We ran r2SCAN on r2SCAN+rVV10 geometries on a free-standing (0001) film of 6 cation layers cut from α (corundum, R-3c) Ga2O3 (indexed on a 5.0 × 5.0 × 13.4 Å cell, with 1 H2O taken up on each face per 22 Å² cell) (remark: not checked against measurements) and found that its energy relative to the bulk β (C2/m) phase and free H2O at 0 K is 109.7 meV per cation and its energy of the crystal that it was cut from relative to the bulk β (C2/m) phase is 28.6 meV per cation.